First-principles data

Crystal & System & Method & Remark & Infrared intensity I$_⊥$ (per cell, field perpendicular to the surface plane) [km/mol] \\
\hline
α-cristobalite SiO2(101) with 4.9 single silanols per nm² & band of the torsion of OH bonded to Si (the lower in wavenumber of 2 such; one mode per cell) at the reacting site after the step O-H* + SiMe3(NEt2) → O-SiMe2(NEt2)* + CH4, 1.6 nm² cell & rev-vdW-DF2 & not checked against measurements; the product may have lower forms; less sure, as it couples to atoms that were held & 0.1 \\